Calculated properties

Pb2Y2O7 (Fd-3m), (331) surface by r²SCAN (remark: may be polar) → surface energy γ 1.14 J/m2